Simulation summary

| crystal | space group | case | method | remark | result | observed |
|---|---|---|---|---|---|---|
| OH/NH-terminated β-Si3N4(0001) (6.0 and 6.0 nm⁻², respectively) | - | ordered monolayer of the silanetriol C11H26O4Si (O-H* + R-Si(OH)3 → O-Si(OH)2R* + H2O, R = 11-hydroxyundecyl) | optB88-vdW on rev-vdW-DF2 geometries | not checked against measurements; the silanes aren't cross-linked; a small difference, which magnifies errors | reaction energy per added molecule (on going from 2.00 to 4.00 per nm², negative if favourable) -1.2 eV | - |
| gas-phase reaction SiH3CH3 → CH3 + SiH3 | - | - | a collision-limit estimate on ωB97M(2)//PBE0-D3(BJ) with Lindemann falloff | not checked against measurements | log10 of an upper bound on the rate constant in s⁻¹ (300 °C, in 100 Pa of N2) -16.4 | - |
| N_O defect in a-In-Ga-Zn-O with a cation ratio of In:Ga:Zn = 1:1:2 | - | at an O site originally bonded to Ga at 1.80 Å, Ga at 1.88 Å, Zn at 1.96 Å | HISS | a learned potential made the glass; not checked against measurements, and a related check on crystals missed; a single hole may be bound too weakly; one site in one model | effective correlation energy U 0.94 eV | - |
| Cd-doped monoclinic ZrO2 (P21/c) with Cd on 3.12% of cation sites and charge-compensating vacancies on 1.56% of O sites | - | stress-free, one quasi-random Zr31CdO63 cell | hybrid DFT (HSE06) | not checked against measurements | mean optical permittivity 4.48 | - |
| OH-terminated amorphous SiO2 (4.1 OH nm⁻²) | - | band of the antisymmetric Si-Cl stretch of Cl bonded to Si (one mode per cell) at the reacting site after the step O-H* + SiHCl3 → O-SiHCl2* + HCl, 1.5 nm² cell | rev-vdW-DF2 | one small patch, and a learned potential made the glass; the product may have lower forms | mean length of the stretching bonds 2.053 Å | - |
| Si2N2O in the amorphous state | - | reaction Si-O + NH3 → Si-NH2 + H-O of one molecule with one Si-O bond, at one 1.63 Å bond picked for a low transition state, with the attacked Si bonded to 3 O and 1 N, and the leaving O to 2 Si at an angle of 120° to the bond | PBE0-D3(BJ) on r2SCAN+rVV10 geometries | barely checked against measurements; a learned potential made the glass; probably about 0.2 eV too low, to judge by coupled cluster on molecules; the attacked bond doesn't fully break | transition-state energy (relative to the free gas and the empty glass) 0.24 eV; activation barrier (from the molecule's lowest state beside the bond) 1.28 eV | - |
| amorphous InGaZnO_x (In/Ga/Zn molar ratio 5/1/3) | - | In atom (bonded to 6 O at 2.07 to 2.37 Å), defect-free, quenched sample 4 | DFT (r2SCAN) | such values missed their lab check, which had only other elements; a learned potential made the glass | quadrupole coupling C_Q of ¹¹⁵In 260 MHz; field-gradient asymmetry η 0.89 | - |
| InGaZnO4 | No. 10 | gallium vacancy paired with tungsten replacing indium (VGa–WIn), with its cations ordered, in its lowest form at each charge | HSEsol | the supercell may bias an open shell's anisotropy; not checked against measurements | lowest principal value of the elastic dipole (positive if it expands the crystal) (charge +2, Fermi level at the valence band top) -1.3 eV; middle principal value of the elastic dipole (positive if it expands the crystal) (charge +2, Fermi level at the valence band top) 2.4 eV; highest principal value of the elastic dipole (positive if it expands the crystal) (charge +2, Fermi level at the valence band top) 9.6 eV | - |
| an isolated pair of neutral H and Zn atoms | - | lowest electronic state found, relative to the separate atoms | scalar-relativistic LDA | not checked against measurements | interaction energy (1.2 Å apart) 0.153 eV; interaction energy (1.3 Å apart) -0.593 eV; interaction energy (1.4 Å apart) -0.995 eV | - |
| the gas-phase dissociation MnOBr → MnO + Br | - | - | CCSD(T)//ωB97X-D3(BJ) | not checked against measurements | bond dissociation energy at 0 K 3.11 eV | - |
| O interstitial near the amorphous Al2O3/amorphous InGa3Zn2O8 interface | - | 0.9 Å into the amorphous InGa3Zn2O8 from interface 2, bonded to 1 Al + 1 Ga + 1 O at charge +2, bonded to 1 Ga + 1 In + 1 Zn at charge -2 | hybrid DFT (HSE06) | one site in one model; the defect moves or rebonds away from this site; its depth differs with its charge; this method missed its lab check | isotropic O-17 hyperfine coupling of the atom with the most spin (charge state -1) -54.9 MHz | - |
| amorphous Al2O3 surface at a coverage of 7.2 OH per nm² | - | C atom (bonded to 3 H and C; one of 3 alike) of intact adsorbed tBuCOOH, coverage 0.90 per nm² | r2SCAN ΔSCF on r2SCAN+rVV10 geometries | one small patch, and a learned potential made the glass; the surface is metastable, as it has a lower form | core-level C 1s binding energy (from the vacuum level of the adsorbate-free surface, calibrated to one measured line) 290.41 eV | - |
| intermediate in the aqueous cleavage of the Si-Cl bond of SiCl(OH)2-Cl by water | - | 3 further explicit waters, in pure water, associative path; at this point: adduct | ωB97M-V/SMD//B3LYP-D4 | - | Si-Cl Wiberg bond order (bond to the leaving group) 0.78; intrinsic atomic orbital charge on the central Si 1.63 e; intrinsic atomic orbital charge on the leaving Cl -0.41 e | - |
| Ge(111) surface with each topmost Ge atom bonded to one H atom | - | etch step (*Ge)3GeH + HF(g) → (*Ge)3GeF + H2(g) (HF replacing H), 1.25 nm² cell | r2SCAN+rVV10 | not checked against measurements | adsorption energy before reaction (negative if bound) -0.17 eV; reaction energy (from the separated reactants to the separated products) -0.40 eV; reaction energy (from the separated reactants to the adsorbed products, before desorption) -0.44 eV; desorption energy of the gaseous product 0.04 eV | - |
| cubic diamond (C) | - | substitutional chlorine (ClC), charge -2, spin 1/2, about Cs symmetry, nucleus: C with 3 C at 1.48 to 1.49 Å and 1 Cl at 2.06 Å, with the most spin | hybrid DFT (HSE06) | - | principal ¹³C hyperfine value (smallest in size) 119 MHz; principal ¹³C hyperfine value (middle in size) 120 MHz; principal ¹³C hyperfine value (largest in size) 302 MHz; core-polarization part of the isotropic ¹³C hyperfine coupling -73.0 MHz | - |
| an N dangling bond (backed by two Si) near the interface of nitrided SiO2 on Si(110) | - | 0.3 Å into the amorphous SiO2 from interface 2, total charge +1, reaction: N-H + H in a bond of the channel → bare N + H2 | DFT (r2SCAN) | one path at one site in one model; a route with other bond changes is lower; not checked against measurements | forward barrier 2.20 eV; reverse barrier 1.80 eV | - |
| BH3(a) → BH2(a) + H(a) on the Mo(110) surface with a preadsorbed bromine density of 6.2 atoms/nm² | - | 1.12 nm² cell | r2SCAN+rVV10//rev-vdW-DF2 | the same calculation in rev-vdW-DF2 missed its lab check on clean surfaces' barriers | activation barrier from the adsorbed reactant 0.08 eV; reverse activation barrier from the separately adsorbed products 0.46 eV; energy of the transition state less that on the clean surface, both relative to the gas 0.43 eV | - |
| amorphous InGaZnO_x (In/Ga/Zn molar ratio 10/1/1) | - | In atom (neighbours O at 2.04, 2.05 and 2.09 Å; nearest metal Ga at 3.31 Å; 1.66 Å from the defect) with the most spin in its sphere at an O vacancy (charge +1; the missing O was bonded to 3 In; nearest metals In at 1.7 Å, In at 2.2 Å, In at 2.3 Å, In at 3.2 Å and In at 3.6 Å) | DFT (r2SCAN) | not checked against measurements; a learned potential made the glass; this method's Ga and In couplings were 30 to 70% too small in two measured radicals; the isotropic part lacks core polarization; this form is never the stable one in HSE06 | isotropic ¹¹⁵In hyperfine coupling 3409 MHz; principal ¹¹⁵In hyperfine value (smallest in size) 3309 MHz; principal ¹¹⁵In hyperfine value (middle in size) 3311 MHz; principal ¹¹⁵In hyperfine value (largest in size) 3608 MHz | - |
| zinc-blende SiGe | No. 216 | manganese in an interstitial position (Mn_i), an ordered alloy, net spin 5 μB at charge +2 and 4 μB at charge +1 | HISS + one-dimensional multiphonon theory with HSE06 coupling | the carrier changes its orbital on the way; other routes probably dominate; such values missed their lab check badly, and real capture can be far faster | direct multiphonon capture cross-section at 300 K (hole capture at charge +1) 3.7e-20 cm² | - |
| N(CH3)2* → CH3NCH2* + H* step on the Si-terminated PtSi(011) slab (axes b < a < c) | - | - | rev-vdW-DF2 | - | C-H distance in the transition state (breaking bond) 1.67 Å; magnitude of the transition state's imaginary frequency (rigid slab) 708 cm-1; net Bader charge on the adsorbate in the transition state -0.74 e; zero-point correction to the forward barrier -0.14 eV | - |
| LiTaO3 | No. 161 | LiNbO3-type structure, in shear on (01-12) along [01-1-1], other stresses relaxed | DFT (r2SCAN) | - | strain normal to the plane (at 1.4% shear strain) 0.1 %; strain normal to the plane (at 3.5% shear strain) 0.1 %; strain normal to the plane (at 7% shear strain) 0.3 %; strain normal to the plane (at 10.5% shear strain) 0.5 %; strain normal to the plane (at 12.2% shear strain) 0.6 %; strain normal to the plane (at 14% shear strain) 0.7 % | - |
| freestanding HfO2 membrane with (011) faces and 8 cation layers, derived from the monoclinic P21/c polymorph | - | with 3 × (O replaced by NH) on each face per 37 Å² cell | PBEsol on r2SCAN+rVV10 geometries | not checked against measurements | surface energy (mean of both faces, relative to the crystal and free NH3 and H2O at 0 K) 2.72 J/m²; energy relative to the bulk monoclinic (P21/c) phase and free NH3 and H2O at 0 K 790.7 meV per cation; energy change from the bare film (per O replaced by NH, taking up NH3 and giving off H2O, negative if favorable) 0.841 eV | - |
| H adsorbed on clean InP(110), coverage 12.2 nm⁻² | - | removal of one surface atom as InH3(g), 1.47 nm² cell | r2SCAN+rVV10 | not checked against measurements; a rebuilt layer, which a real surface needn't reach; an upper bound | removal energy (at the easiest site found, with any ligands taken from the surface) 3.20 eV | - |
| gaseous RuFCl3⁺ | - | cation of: trichlorofluororuthenium | ωB97M-V//ωB97X-D3(BJ) | - | ground-state spin multiplicity 2 | - |
| gas-phase reaction Al(CH3)3 + HCOOH → Al(HCOO)(CH3)2 + CH4 | - | - | transition-state theory with Eckart tunneling on r2SCAN-D4//ωB97X-D3(BJ) | the same calculation in ωB97M-V missed its lab check on rates; in ωB97M-V at 300 °C it's limited by collisions, so only an upper bound; overstated, as the saddle lies below the reactants | log10 of the rate constant in cm³ molecule⁻¹ s⁻¹ (100 °C, high-pressure limit) -9.4; log10 of the rate constant in cm³ molecule⁻¹ s⁻¹ (200 °C, high-pressure limit) -9.3; log10 of the rate constant in cm³ molecule⁻¹ s⁻¹ (300 °C, high-pressure limit) -9.3; log10 of the rate constant in cm³ molecule⁻¹ s⁻¹ (400 °C, high-pressure limit) -9.3 | - |
| substitutional hydrogen on an oxygen site, H_O, in amorphous indium gallium zinc oxide (In:Ga:Zn = 3:2:1) | - | mean over 4 sites with 2 In + 1 Ga + 1 Zn around the site | hybrid DFT (HSE06) | a learned potential made the glass; not checked against measurements; the RPA puts such levels lower in energy; leaves out sites that trap nothing; some of its traps are shallow in r2SCAN, and may ionise in a larger cell | transition level below conduction band (+1/-1) -0.78 eV; transition level below conduction band (+1/-1, after any downhill hop at each charge) -0.81 eV | - |
| GaN(10-10) passivated with one OH group on every outermost Ga and one H atom on every outermost N | - | band of the N-H stretch of weakly hydrogen-bonded NH bonded to three Ga (6 modes per cell), 1.0 nm² cell | rev-vdW-DF2 | - | harmonic wavenumber (intensity-weighted mean) 3232 cm-1 | - |
| Hf5Si4 | No. 92 | - | optB88-vdW//rev-vdW-DF2 | - | formation energy -0.73 eV per atom | - |
| the gas-phase dissociation Hdmae → (CH3)2NCHCH2OH + H | - | parent molecule: 2-dimethylaminoethanol | PBE0-D3(BJ)//ωB97X-D3(BJ) | not checked against measurements | bond dissociation energy at 0 K 3.70 eV | - |
| intermediate in the aqueous cleavage of the Si-N bond of Si(NHSiH3)(OH)2-NHSiH3 (a cluster model of silicon nitride) by HF2⁻ | - | 3 further explicit waters, etchant at 1 mol/L, associative path; at this point: adduct | B3LYP-D4/C-PCM | - | Si-N distance (bond to the leaving group) 2.044 Å; Si-F distance (new bond) 1.710 Å; angle between the new bond and the bond to the leaving group 177 degrees | - |
| Ni2Si (011) | No. 62 | outer planes as cut: Ni2/Si2/Si2/Ni2 at depths of 0.0/0.2/1.1/1.2 Å, axes: 5.0 × 3.7 × 7.0 Å | r2SCAN+rVV10//rev-vdW-DF2 | not checked against measurements | work function 5.02 eV | Ni2Si (Pnma): work function 4.94 eV |
| O in-diffusion at θ-CuAl2(001) (Al termination) | - | the most weakly bound atom of an adsorbed layer of 9.6 O atoms/nm² (7 per cell), with the others left on the surface, from its most stable site on the surface to that up to 2.15 Å deep | BEEF-vdW on rescaled rev-vdW-DF2 geometries | not checked against measurements; the layer reconstructs the surface, and other reconstructions may be lower; a whole plane shifted sideways, so it may depend on the slab's size | overall barrier (without zero-point energy) 0.69 eV | - |